Simulation summary

| crystal | space group | theory | remark | mean electron mass [electron masses] |
|---|---|---|---|---|
| Sn3SSe5 | R3 | WC | - | 0.26 |
| TiSi5N8 | I-4 | DFT (LDA) | doubtful | 3.22 |
| PbScPBr2 | P-6m2 | GLLB-SC | doubtful | 1.97 |
| HfGeO4 (hafnium germanate) | Cmmm | DFT (PBEsol) | - | 0.34 |